formula & space group & system & theory & remark & result \\
\hline
La4GeTe3 & Cmmm & Se substituting for Te (site 2 of 2), 1 in 12 & r2SCAN+SOC & - & density of electronic states g(E) within roughly 0.4 eV on either side of the Fermi level 0.447 states/eV per atom \\
Ca2AgAu3Ge2S8 & P2 & - & SCAN+rVV10 & doubtful: it includes the strain energy of another functional's geometry & enthalpy of formation -0.8 eV per atom \\
Pt2GeSn (1 0 0) surface & Pmmn & 4.0 Å thick film & HSE & - & work function φ 4.8 eV \\
NaMgCuF6 (11-20) surface & P312 & 5.1 Å thick film & r²SCAN & doubtful: the run may have ended in a false, metastable or unconverged electronic or spin state & electron affinity χ 7.7 eV \\
NpFe2Si2 (1 0 0) surface & I4/mmm & 7.8 Å thick film & SevenNet-0 (machine-learned potential) & - & surface formation energy 1.9 J/m2 \\
ZrNbGe2Sb2 & P4mm & neutral Zr on the Ge site, supercell size: 24 atoms, reference: pure elements & r²SCAN & - & E_form 1.8 eV \\
Ba3SrMg8 & P3m1 & - & r²SCAN & - & density of electronic states g(E) within roughly 0.4 eV on either side of the Fermi level 0.752 states/eV per atom \\
K2VBr6 & Fm-3m & - & HSE & - & net spin moment 0.1 μB per atom \\
Ti2VCN2 & I4/mmm & neutral vacant vanadium site, supercell size: 30 atoms & r²SCAN & - & density of electronic states g(E) within roughly 0.4 eV on either side of the Fermi level 0.281 states/eV per atom \\
Mn8Co & I4/mmm & - & MEAM (force field) & not the ground state & elastic stiffness coefficient c44 63.96 GPa; Poisson's ratio (Hill) 0.366; vL (polycrystal) 5.154 km/s; aggregate shear-wave velocity VS 2.367 km/s; Debye temperature ΘD from the average sound velocity 344.5 K \\
TiWB2 & Amm2 & neutral vacant B site (site 1 of 2), supercell size: 28 atoms, reference: pure elements & optB86b-vdW & doubtful: it includes the strain energy of another functional's geometry & E_form 3.0 eV \\
Mo5B2P & Fmmm & C on the B site, substituted fraction x = 1/8 & r2SCAN+D3(BJ) & - & density of electronic states g(E) within roughly 0.4 eV on either side of the Fermi level 0.613 states/eV per atom \\